Mg₃Ge₂O₉H₄ (space group #157) by r2SCAN+rVV10 → hole self-trapping energy 0.88 eV, single-particle level of the hole polaron measured from the VBM 2.32 eV
N₃H₁₂KSn₄F₁₂ (space group #1) by DFT (r2SCAN) → hole self-trapping energy 1.41 eV, single-particle level of the hole polaron measured from the VBM 3.21 eV
AlLiO₂ (space group #227) by DFT (r2SCAN) → hole self-trapping energy 0.85 eV, single-particle level of the hole polaron measured from the VBM 2.39 eV
forsterite (Mg2SiO4) (space group Pnma) by DFT (r2SCAN) → hole self-trapping energy 0.74 eV, single-particle level of the hole polaron measured from the VBM 2.14 eV
orthorhombic BeSiN₂ by DFT (r2SCAN) → hole self-trapping energy 0.15 eV, single-particle level of the hole polaron measured from the VBM 1.30 eV
Dy₂NCl₃ (space group #60) by r2SCAN+rVV10 → hole self-trapping energy 0.53 eV, single-particle level of the hole polaron measured from the VBM 1.43 eV, activation energy for hole hopping 0.10 eV
K₈Zn₈Mo₁₂O₄₉ (space group #1) by DFT (r2SCAN) → hole self-trapping energy 1.48 eV, single-particle level of the hole polaron measured from the VBM 3.19 eV
Ba₃As₂O₈ (space group #166) by DFT (r2SCAN) → hole self-trapping energy 0.98 eV, single-particle level of the hole polaron measured from the VBM 2.79 eV, depth of the self-trapped hole level on O 2.79 eV
MgV2Si21O48 (space group C2) by r2SCAN+rVV10 → hole self-trapping energy 1.10 eV, single-particle level of the hole polaron measured from the VBM 2.32 eV
SrH₂S₃ (space group #4) by r2SCAN+rVV10 → hole self-trapping energy 0.56 eV, single-particle level of the hole polaron measured from the VBM 1.37 eV
TlSbF₆ (space group #148) by DFT (r2SCAN) → hole self-trapping energy 1.25 eV, single-particle level of the hole polaron measured from the VBM 2.96 eV, activation energy for hole hopping 0.41 eV
Ac2O2S (space group P-3m1) by DFT (r2SCAN) → hole self-trapping energy 0.22 eV, single-particle level of the hole polaron measured from the VBM 0.82 eV
alpha-BiB3O6 (space group C2) by DFT (r2SCAN) → hole self-trapping energy 0.53 eV, single-particle level of the hole polaron measured from the VBM 2.03 eV
ordered Ga₀.₁₂₅Al₀.₈₇₅N (space group #8) by DFT (r2SCAN) (remark: no self-trapped carrier was found) → hole self-trapping energy 0.00 eV
Zr₂In₂AgRbF₁₆ (space group #2) by DFT (r2SCAN) → hole self-trapping energy 1.24 eV, single-particle level of the hole polaron measured from the VBM 2.52 eV
Al₂H₄BC₂P₂O₈(PO₄) (space group #2) by DFT (r2SCAN) (remark: no self-trapped carrier was found) → hole self-trapping energy 0.00 eV